Computed values

* V2Cr3Ru (space group R-3m): DFT-PBEsol volume per atom 12.7 Å³ per atom
* orthorhombic Hf2NbC2N (space group Imm2): PET-MAD-S 1.6 (machine-learned potential) volume per atom 11.8 Å³ per atom